First-principles data

BaO$_{7}$Si$_{2}$Zr in C2
functional: r²SCAN
average QTAIM charge of Ba: 1.63 e
average QTAIM charge of Zr: 2.75 e
average QTAIM charge of Si: 3.31 e
average QTAIM charge of O: -1.57 e

Y2Mg3Ni2 in Cmmm
functional: r²SCAN
small-sphere absorption in water over the 400–700 nm range: 19 μm²/μm³
small-sphere absorption in water over the 700–1350 nm range: 4.1 μm²/μm³

FeZn in P4/mmm
functional: HSE06
theoretical energy gap: 0.00 eV

C$_{2}$H$_{8}$BrN in C2/c
functional: r2SCAN+rVV10
m$_{e}$*: 1.10 mₑ